KRbCd2Co2Cl12 in C2 by r2SCAN → theoretical density 2.966 g cm⁻³, mean nearest-neighbour distance 2.406 Å, a 15.36 Å, cell parameter along the b axis 11.13 Å, c-axis length 6.431 Å, cell angle beta (conventional cell) 114.6 °
CdCu4S5 in I-4 by r2SCAN → theoretical density 4.697 g cm⁻³, mean nearest-neighbour distance 2.265 Å, a 8.358 Å, c-axis length 5.333 Å, mean Cd-site bond distance (CN = 4) 2.529 Å